Calculations on MgCuSb2 (space group P4/nmm) with DFT (r2SCAN) yield a density of electronic states g(E) within roughly 0.2 eV on either side of the Fermi level of 0.408 states/eV per atom. Calculations on orthorhombic Cd₃AuSr₂ (space group Imm2) with DFT (r2SCAN) yield a density of electronic states g(E) within roughly 0.2 eV on either side of the Fermi level of 0.639 states/eV per atom. Calculations on orthorhombic Bi₂TiSb (space group Cmc2₁) with DFT (PBEsol) yield a density of electronic states g(E) within roughly 0.2 eV on either side of the Fermi level of 0.562 states/eV per atom, a VRH shear modulus G of 39.28 GPa, a Young's modulus E in the Hill approximation of 99.83 GPa, a ν (Hill average) of 0.271, a polycrystalline P-wave velocity of 3.542 km s⁻¹ and a transverse acoustic velocity vT in polycrystalline form of 1.986 km s⁻¹. Calculations on AgZn5 (space group P4/mmm) with WC yield a density of electronic states g(E) within roughly 0.2 eV on either side of the Fermi level of 0.273 states/eV per atom.